Computed values

formula; case; method; remark; result
ZrCp(NMe2)3 adsorbed on Si(100)-(2×1), with one Cl on each dimer atom; coverage 0.85 per nm², intact; r2SCAN+rVV10; the gap nearly closes, so it's sensitive to the cell and method; "shortest adsorbate-surface H(ads)···Cl(surf) contact (non-bonded) 2.89 Å; largest change in zirconium-carbon bond length on adsorption -0.062 Å; largest change in zirconium-nitrogen bond length on adsorption 0.018 Å; largest change in carbon-nitrogen bond length on adsorption -0.014 Å"
CoCp2 adsorbed on Si0.5Ge0.5(100)-(2×1), with one Cl on each dimer atom; coverage 0.82 per nm², intact; r2SCAN+rVV10; "the gap nearly closes, so it's sensitive to the cell and method; one random arrangement of the alloy"; "shortest adsorbate-surface H(ads)···Cl(surf) contact (non-bonded) 2.84 Å; largest change in cobalt-carbon bond length on adsorption -0.058 Å; largest C-C bond length change upon adsorption -0.012 Å"